Calculated properties

Al$_5$Cu$_2$Ni$_3$ (space group C2/m, No. 12) by r2SCAN meta-GGA (remark: doubtful: it includes the strain energy of another functional's geometry) => ΔH$_{mix}$ relative to AlCu (C2/m) and AlNi (C2/m) -19.72 meV/atom